Calculated properties

When the 193Ir Mössbauer effect in hexagonal Ge3IrLa2 (P6/mmm) is calculated with r²SCAN, the Ir isomer shift δ (vs. Ir metal) is 0.34 mm/s. We ran r²SCAN on the 193Ir Mössbauer effect in orthorhombic Ga3IrSc2 (Fmmm) and found that its Ir isomer shift δ (vs. Ir metal) is 0.48 mm/s. We ran r²SCAN on the 193Ir Mössbauer effect in orthorhombic Ca3InIr (Fmmm) and found that its Ir isomer shift δ (vs. Ir metal) is 1.67 mm/s. We ran r²SCAN on the 193Ir Mössbauer effect in orthorhombic Ge3Ir2Sr3 (Cmcm) and found that its Ir isomer shift δ (vs. Ir metal) is 0.66 mm/s. When the 193Ir Mössbauer effect in orthorhombic IrMnZn4 (Cmcm) is calculated with r²SCAN, the Ir isomer shift δ (vs. Ir metal) is -0.69 mm/s. When the 193Ir Mössbauer spectrum of Cs2IrAgH6 (P-3m1) is calculated with r²SCAN, the Ir isomer shift δ (vs. Ir metal) is 0.09 mm/s. We ran r²SCAN on the 193Ir Mössbauer effect in monoclinic Fe3IrP8 (P2/m) and found that its Ir isomer shift δ (vs. Ir metal) is 0.12 mm/s. We ran r²SCAN on the 193Ir Mössbauer effect in tetragonal CoIr2Ti3 (P4/mmm) and found that its Ir isomer shift δ (vs. Ir metal) is 1.32 mm/s.